Compound & Case & Method & Average interatomic distance in the bonds that stretch [angstrom] & Cartesian interatomic force constant along the bond [eV/Å²] & HB length (H...O) [angstrom] \\
\hline
(101)-oriented alpha-cristobalite SiO$_{2}$ with 4.9 Q3 Si-OH surface sites per nm² & band of the O-H stretch of weakly hydrogen-bonded OH bonded to Si (the higher in wavenumber of 2 such; 2 modes per cell) at the reacting site before the step O-H* + SiMe3(OMe) → O-SiMe2(OMe)* + CH4, cell area 1.6 nm² & r²SCAN+rVV10 & 0.964 & 48.9 & 2.55 \\